Computed values

r2SCAN+rVV10 predicts that the reaction C4H9S* + H2 → BuSH + H* at a full inhibitor layer of butanethiol (bound by BuSH → C4H9S* + ½ H2; 5.9 per nm²) on clean Mo(110) (in-plane cell area 1.54 nm²) (remark: this method missed its lab check on layers' densities and losses; a higher saddle may lie on the way) has a transition-state energy relative to the separated reactants of 0.62 eV.
transition-state theory on optB88-vdW//r2SCAN+rVV10 predicts that bis(cyclopentadienyl)dihydridomolybdenum adsorbed on amorphous HfO₂ with 6.7 OH/nm² (in-plane cell area 1.19 nm²) (remark: not checked against measurements; one patch of a glass that a learned potential made) has an Arrhenius activation energy of molecular desorption at 250 °C of 1.31 eV, a common logarithm of k_des in s⁻¹ for the molecularly adsorbed species leaving intact at 150 °C of 1.8, a common logarithm of k_des in s⁻¹ for the molecularly adsorbed species leaving intact at 250 °C of 4.8, a common logarithm of k_des in s⁻¹ for the molecularly adsorbed species leaving intact at 350 °C of 6.9 and a common logarithm of k_des in s⁻¹ for the molecularly adsorbed species leaving intact at 450 °C of 8.3.
rev-vdW-DF2//r2SCAN+rVV10 predicts that the reaction Mo(cht)(CO)3 → C10H7MoO3* + H* (by C-H scission, on the surface's metal atoms; Mo(cht)(CO)3 = tricarbonyl(cycloheptatriene)molybdenum) at a full inhibitor layer of ethanol (bound by EtOH → C2H5O* + ½ H2; 6.7 per nm²), less one molecule per cell, on bare (100) face of TiN (in-plane cell area 1.78 nm²) (remark: not checked against measurements) has a transition-state energy relative to the separated reactants of 2.09 eV, an activation energy Ea referenced to the adsorbed state of 2.62 eV and a ΔETS = ETS(with inhibitor) − ETS(without inhibitor), best site on each surface of 2.25 eV.
r2SCAN+rVV10 predicts that the reaction Ru(tmm)(CO)3 → Ru(tmm)(CO)2* + CO* (Ru(tmm)(CO)3 = tricarbonyl(trimethylenemethane)ruthenium) at a full inhibitor layer of phenol (bound by phenol → C6H5O* + ½ H2; 2.5 per nm²) on bare Ru(0001) (1.57 nm² cell) (remark: not checked against measurements; the inhibitors move aside, over an unknown barrier) has a final-state energy with products adsorbed, relative to reactants at infinite separation of -0.39 eV.
transition-state theory on r2SCAN+rVV10 predicts that the reaction [C4H10O3P]* + Ru(tmm)(CO)3 → [C4H10O3P]Ru(tmm)(CO)2* + CO (Ru(tmm)(CO)3 = tricarbonyl(trimethylenemethane)ruthenium) at a full inhibitor layer of butylphosphonic acid (bound by BuPO3H2 → PC4H10O3* + H*; 2.8 per nm²) on native cobalt oxide, modelled as wurtzite CoO(0001) with 5.7 bridging OH/nm² (cell footprint 1.40 nm², gas pressure set to 10 Pa) (remark: not checked against measurements; an unconfirmed saddle; with estimated vibrations) has an Arrhenius activation energy of the reaction from the adsorbed state at 250 °C of 1.84 eV, a base-10 logarithm of the Arrhenius A factor for reaction from the adsorbed precursor state in s⁻¹ at 250 °C of 13.0, a decadic logarithm of the rate coefficient in s⁻¹ for reaction out of the adsorbed state at 250 °C of -4.7, a common logarithm of the rate coefficient for the reverse process (per second) at 250 °C of 9.0 and a log10 of the probability of reaction per gas-surface collision at 250 °C of -17.3.
HSE06-D3(BJ)//r2SCAN+rVV10 gives bis(cyclopentadienyl)nickel adsorbed on a full inhibitor layer of (dimethylamino)trimethylsilane (bound by SiMe3(NMe2) + H* → SiC3H9* + C2H7N; 0.7 per nm²) on methyl-functionalized amorphous SiO₂ (model of SiOCH) with 2.8 Si-CH₃/nm² and 1.4 OH/nm² (in-plane cell area 1.45 nm²) (remark: not checked against measurements; one patch of a glass that a learned potential made; the slab may have a lower form) a ΔE_ads for the molecularly adsorbed state (negative = stable) of -0.66 eV.
transition-state theory on rev-vdW-DF2//r2SCAN+rVV10 gives the reaction [C4H9S]* + Mo(C6H6)2 → [C4H9S]Mo(C6H6)* + C6H6 at a full inhibitor layer of butanethiol (bound by BuSH → C4H9S* + ½ H2; 6.1 per nm²), less one molecule per cell, on bare W(110) (1.48 nm² cell, gas at 10 Pa) (remark: not checked against measurements; from a constrained structure, not a true saddle; the reference layer relaxed to a lower form; the top is only an upper limit; the top may be a constrained point on the way into the layer; with estimated vibrations) a decadic logarithm of the rate coefficient in s⁻¹ for reaction out of the adsorbed state at 250 °C of -23.0.
optB88-vdW//r2SCAN+rVV10 predicts that the reaction Ru(tmm)(CO)3 → Ru(CO)3* + tmm* (Ru(tmm)(CO)3 = tricarbonyl(trimethylenemethane)ruthenium) at a full inhibitor layer of butanoic acid (bound by nPrCOOH → C4H7O2* + ½ H2; 6.1 per nm²) on clean Cu(111) (in-plane cell area 1.48 nm²) (remark: not checked against measurements; a surface atom is drawn up, over an unknown barrier; from a constrained structure, not a true saddle; its electronic state is in doubt; the inhibitors move aside, over an unknown barrier) has a transition-state energy relative to the separated reactants of 2.90 eV, an activation energy Ea referenced to the adsorbed state of 3.44 eV and a ΔETS = ETS(with inhibitor) − ETS(without inhibitor), best site on each surface of 3.01 eV.